| formula | space group | system | method | remark | result |
|---|---|---|---|---|---|
| orthorhombic niobium tungsten molybdenum sulfide NbW2MoS8 | Pmm2, No. 25 | neutral interstitial niobium, 24-atom simulation cell | rSCAN | doubtful: the cells may differ in a second way, such as a distortion that only some of them made, so their differences needn't come from the stated change | N(E) within ~0.4 eV of EF 0.258 states/eV per atom |
| cubic intermetallic TiIrCoAl | F-43m, No. 216 | - | PBEsol | - | N(E) within ~0.4 eV of EF 0.514 states/eV per atom; spin polarization near the Fermi level 38.96 %; maximum local spin moment 0.929 μB |
| triclinic hafnium titanium molybdenum nitride Hf2TiMo3N6 | P1, No. 1 | neutral hafnium vacancy (site 1 of 2), 36-atom simulation cell | r²SCAN | - | N(E) within ~0.4 eV of EF 0.318 states/eV per atom |
| rhombohedral vanadium cobalt nickel silicide V2CoNiSi2 | R-3m, No. 166 | neutral nickel vacancy, 24-atom simulation cell | LDA | - | N(E) within ~0.4 eV of EF 0.973 states/eV per atom; net μ_spin per cell 0.000 μB; maximum local spin moment 0.000 μB |